First-principles data

r²SCAN gives Zr6NbIn5 (space group Cmmm) a L* of 78, an a* value of -2, a CIELAB yellow-blue coordinate b* of 2 and a chroma in the CIE L*a*b* colour space of 3.